Computed values

SevenNet-l3i5 (machine-learned potential) run on Pb2AlTaO6 (space group Fm-3m, no. 225) (remark: without LO-TO splitting) finished: maximum zone-center phonon frequency (no LO-TO splitting) = 803 cm^-1
r²SCAN run on ZnIn2SiN4 (space group I-42m, no. 121) (remark: without LO-TO splitting) finished: maximum zone-center phonon frequency (no LO-TO splitting) = 782 cm^-1